{"formula": "Rb₂Sn₂O₃", "sg": "R3̄m, no. 166", "xc": "HSE06 + spin-orbit coupling", "900 K intrinsic carrier concentration [cm^-3]": 7.4e+14}